Computed values

Within HSEsol, MgYPt$_{4}$ (F-43m) is found to have a bulk modulus B of 189 GPa.